DFT results

r2SCAN+rVV10 predicts that Ti-substituted Zn<sub>0.67</sub>Mg<sub>0.33</sub>O in the rocksalt structure (cation-site occupancy: 2.08% Ti, 2.08% compensating vacancies) (stress-free, one quasi-random Zn30Mg16TiO48 cell) has an effective CN of Zn of 5.9, a mean bond length around Zn of 2.122 Å, an effective CN of Mg of 5.9, a mean bond length around Mg of 2.099 Å, an effective CN of Ti of 5.9 and a mean bond length around Ti of 1.976 Å.
r2SCAN+rVV10 predicts that rock salt ZnO with Be on 16.7% of the cation sites (stress-free, one quasi-random Zn40Be8O48 cell) has an effective CN of Zn of 5.6, a mean bond length around Zn of 2.105 Å, an effective CN of Be of 3.4, a mean bond length around Be of 1.627 Å, an effective CN of O of 4.0 and a mean bond length around O of 1.926 Å.
r2SCAN+rVV10 predicts that polar orthorhombic (Pca21) ZrO2 with Zn on 3.12% of the cation sites and compensating vacancies on 1.56% of the O sites ((111) film at -2% biaxial strain, one quasi-random Zr31ZnO63 cell) has an effective CN of Zn of 4.9, a mean bond length around Zn of 2.066 Å, an effective CN of Zr of 6.7, a mean bond length around Zr of 2.130 Å, an effective CN of O of 3.4 and a mean bond length around O of 2.128 Å.
r2SCAN+rVV10 gives ZnO in the NaCl (B1) structure containing 50% cadmium on the metal sites (stress-free, one quasi-random Zn24Cd24O48 cell) (remark: an electronic state is unsure) an effective CN of Zn of 5.4, a mean bond length around Zn of 2.133 Å, an effective CN of Cd of 5.8, a mean bond length around Cd of 2.307 Å, an effective CN of O of 5.4 and a mean bond length around O of 2.205 Å.
r2SCAN+rVV10 predicts that ZnO in the NaCl (B1) structure containing 25% magnesium on the metal sites (stress-free, one quasi-random Zn36Mg12O48 cell) has an effective CN of Zn of 6.0, a mean bond length around Zn of 2.126 Å, an effective CN of Mg of 6.0, a mean bond length around Mg of 2.103 Å, an effective CN of O of 6.0 and a mean bond length around O of 2.120 Å.
r2SCAN+rVV10 predicts that wurtzite ZnO with Na on 4.17% of the cation sites and Y on 4.17% of the cation sites (stress-free, one quasi-random Zn44Na2Y2O48 cell) has an effective CN of Zn of 4.0, a mean bond length around Zn of 1.969 Å, an effective CN of Na of 4.0, a mean bond length around Na of 2.208 Å, an effective CN of Y of 4.0 and a mean bond length around Y of 2.142 Å.
r2SCAN+rVV10 gives wurtzite ZnO containing 25 at.% beryllium relative to total cations ((0001) film at +2% biaxial strain, one quasi-random Zn36Be12O48 cell) an effective CN of Zn of 4.0, a mean bond length around Zn of 1.973 Å, an effective CN of Be of 3.9, a mean bond length around Be of 1.699 Å, an effective CN of O of 3.4 and a mean bond length around O of 1.858 Å.
r2SCAN+rVV10 predicts that ZnO in the NaCl (B1) structure containing 8.33% magnesium on the metal sites (stress-free, one quasi-random Zn44Mg4O48 cell) has an effective CN of Zn of 6.0, a mean bond length around Zn of 2.126 Å, an effective CN of Mg of 6.0, a mean bond length around Mg of 2.104 Å, an effective CN of O of 6.0 and a mean bond length around O of 2.124 Å.